{"formula": "CaO2", "sg": "C2/c", "xc": "mBJ", "remark": "doubtful", "electron effective mass [m_e]": 0.99}
{"formula": "Sn4Zr5", "sg": "P6_3/mcm, no. 193", "xc": "rSCAN", "density of states within about 0.4 eV of the Fermi level [states/eV per atom]": 0.530}
{"formula": "Bi2OS2", "sg": "P4/nmm, no. 129", "xc": "MACE-MPA-0+D3(BJ) (machine-learned potential)", "formation energy [eV/atom]": -0.87}
{"formula": "Ir5Ge2Si3", "sg": "P2/m, no. 10", "case": "P = 4.5 GPa", "xc": "revTPSS", "computed band gap [eV]": 0.00}